We ran PBEsol on the (11-20) surface of ScZnIn (space group P63mc) (4.5 Å film) and found that its surface energy is 1.25 J/m2.
We ran HSE06 on a Sn substitutional on Ni in tetragonal SrLaNiO$_{4}$ (space group I4mm, tetragonal) (1 out of 5) and found that its substitution energy is -2.25 eV.
When TaNbNi2Si4 (space group P4mm) is calculated with r2SCAN, the net magnetic moment is 0.13 μB/atom.
When tetragonal ordered CuIn$_{0.5}$Al$_{0.5}$S$_{2}$ (space group I$\bar{4}$2m, tetragonal) is calculated with PBEsol, the lowest optical phonon at the zone centre (negative if imaginary) is 69.82 cm⁻¹.